Simulation summary

compound	symmetry	system	theory	resistivity times mean free path, ρλ (along c) [10⁻¹⁶ Ω m²]	energy relative to the unstrained cell [meV/atom]	mean in-plane stress, positive in tension [GPa]
RhPtNiAl3	P3m1	-4.5% biaxial strain in the (0001) plane, other dimensions held	DFT-r2SCAN	8.175	89.06	-26.73